Calculated properties

r²SCAN run on ordered Hf0.5Zr0.5Cu3(11-20) slab (R-3), 11.1 Å film finished: mean distance to the nearest neighbour = 2.477 Å, distance between the film's outermost nuclei = 9.870 Å, shortest distance between two atoms = 2.390 Å
r²SCAN run on Fe7Ni2 (P-3m1), (0001) surface, 7.3 Å film finished: mean distance to the nearest neighbour = 2.384 Å, distance between the film's outermost nuclei = 6.350 Å, shortest distance between two atoms = 2.355 Å
r²SCAN run on MoAlN2 (P3m1), (11-20) surface, 9.0 Å film finished: mean distance to the nearest neighbour = 1.885 Å, distance between the film's outermost nuclei = 7.648 Å, shortest distance between two atoms = 1.809 Å
r²SCAN run on Ti3MoNi2 (P4/mmm), (110) surface, 4.4 Å film finished: mean distance to the nearest neighbour = 2.404 Å, distance between the film's outermost nuclei = 2.219 Å, shortest distance between two atoms = 2.341 Å
HSE06 run on scheelite-type BiLiF4(101) slab, 14.3 Å film finished: mean distance to the nearest neighbour = 1.969 Å, distance between the film's outermost nuclei = 13.20 Å, shortest distance between two atoms = 1.796 Å
r²SCAN run on HfScN2(110) slab (P4/mmm), 11.2 Å film finished: mean distance to the nearest neighbour = 2.192 Å, distance between the film's outermost nuclei = 9.016 Å, shortest distance between two atoms = 2.098 Å
HSE06 run on Mg2CdHgSe4 (Cm), (010) surface, 4.3 Å film finished: mean distance to the nearest neighbour = 2.523 Å, distance between the film's outermost nuclei = 2.769 Å, shortest distance between two atoms = 2.496 Å
r²SCAN run on Li2CdSb (Fm-3m), (110) surface, 4.7 Å film finished: mean distance to the nearest neighbour = 2.921 Å, distance between the film's outermost nuclei = 2.787 Å, shortest distance between two atoms = 2.912 Å
r²SCAN run on CuAg5(010) slab (Amm2), 7.0 Å film finished: mean distance to the nearest neighbour = 2.688 Å, distance between the film's outermost nuclei = 5.716 Å, shortest distance between two atoms = 2.415 Å
r²SCAN run on CsCl-type RuV(110) slab, 10.5 Å film finished: mean distance to the nearest neighbour = 2.515 Å, distance between the film's outermost nuclei = 8.608 Å, shortest distance between two atoms = 2.420 Å
PBEsol run on Ba3Al4 (Immm), (010) surface, 12.7 Å film finished: mean distance to the nearest neighbour = 2.961 Å, distance between the film's outermost nuclei = 9.913 Å, shortest distance between two atoms = 2.571 Å
HSE06 run on TlRuF6(11-20) slab (R-3m), 15.5 Å film finished: mean distance to the nearest neighbour = 1.993 Å, distance between the film's outermost nuclei = 14.44 Å, shortest distance between two atoms = 1.837 Å
r²SCAN run on Mo4WNb(010) slab (Cmm2), 11.2 Å film finished: mean distance to the nearest neighbour = 2.687 Å, distance between the film's outermost nuclei = 9.143 Å, shortest distance between two atoms = 2.647 Å
r²SCAN run on AgCrTi2(110) slab (P4/mmm), 8.5 Å film finished: mean distance to the nearest neighbour = 2.551 Å, distance between the film's outermost nuclei = 6.437 Å, shortest distance between two atoms = 2.388 Å
HSE06 run on CuLi5O4(100) slab (P-1), 13.2 Å film finished: mean distance to the nearest neighbour = 1.870 Å, distance between the film's outermost nuclei = 11.77 Å, shortest distance between two atoms = 1.796 Å
r²SCAN run on KP(100) slab (P2_12_12_1), 9.0 Å film finished: mean distance to the nearest neighbour = 2.696 Å, distance between the film's outermost nuclei = 8.164 Å, shortest distance between two atoms = 2.116 Å